DFT results

| Formula | Symmetry | Method | Result |
|---|---|---|---|
| Tl2CaNb2O7 | C2/m | r²SCAN+rVV10 | d_NN(Nb–O) 1.87 Å; d_NN(Tl–O) 2.57 Å; d_NN(Ca–O) 2.66 Å |
| YFe3 | P63/mmc | DFT (r2SCAN) | d_NN(Fe–Fe) 2.46 Å; d_NN(Y–Fe) 2.99 Å |
| SnPdTe3 | No. 12 | r²SCAN+rVV10 | d_NN(Pd–Te) 2.63 Å; d_NN(Sn–Te) 2.75 Å |
| Ir3Ni3Zr2 | No. 47 | DFT (r2SCAN) | d_NN(Ni–Ir) 2.70 Å; d_NN(Ni–Ni) 2.70 Å; d_NN(Zr–Ir) 2.70 Å |
| Ir4Ge5 | No. 116 | DFT (r2SCAN) | d_NN(Ir–Ge) 2.40 Å |
| Pt5VMg4 | No. 123 | DFT (r2SCAN) | d_NN(V–Pt) 2.70 Å; d_NN(Mg–Pt) 2.73 Å |
| RuFe2Br8 | No. 12 | r²SCAN+U+rVV10 | d_NN(Fe–Br) 2.31 Å; d_NN(Ru–Br) 2.53 Å |
| Y2HfZrP4 | P2/m | DFT (r2SCAN) | d_NN(Hf–P) 2.65 Å; d_NN(Zr–P) 2.67 Å; d_NN(Y–P) 2.78 Å |